r²SCAN on r²SCAN+rVV10 geometries predicts that reacted SiCl4 (split into Cl3Si (on O) and Cl (on Hf)) on am-HfO2 with a surface F concentration of 6.7 at./nm² (adsorbate coverage of 0.84 per nm²) (remark: one small patch, and a learned potential made the glass; the surface is metastable, as it has a lower form; other products may be lower) has a change in the vacuum energy level from the adsorbate-free to the adsorbate-covered surface of 0.34 eV. r²SCAN on r²SCAN+rVV10 geometries predicts that intact adsorbed pyridine on hydroxylated α-Al2O3(0001), with 5.1 terminal OH and 5.1 bridging OH per nm² (coverage 0.73 per nm²) (remark: a bond of the surface opens) has a change in the vacuum energy level from the adsorbate-free to the adsorbate-covered surface of -1.28 eV.